First-principles data

r2SCAN gives tetragonal dimanganese boride (I4/mcm) (-1.5% strain applied along the [100] axis) a length of lattice vector c of 4.089 Å, a D_calc of 7.855 g/cm^3, an average nearest-neighbour interatomic distance of 2.103 Å, a shortest center-to-vertex distance in the B coordination polyhedron of 2.045 Å, a longest B bond length in the first coordination shell of 2.146 Å and a mean transverse strain ε_trans of 0.451 %. Measurements on unstrained Mn2B (CuAl2 type, I4/mcm) find a = 5.148, c = 4.208 Å (X-ray diffraction) and a density of 7.2 g/cm³ (directly measured, not X-ray, direct density measurement). r²SCAN+D3(BJ) gives triclinic C16H16N2S4 (P-1) a volume per atom of 11 Å3/atom.